## β-Si3N4(0001) with 6.0 NH2 and 6.0 NH per nm², reaction N-AlCl2* + NH3 → N-AlCl(NH2)* + HCl (co-reactant's ligand exchange; following N-H* + AlCl3 → N-AlCl2* + HCl; the grafted Al is bonded to one N and two NH2 of the surface), 1.50 nm² cell
r2SCAN+rVV10 results
length of the new Al-N bond in the product: 1.85 Å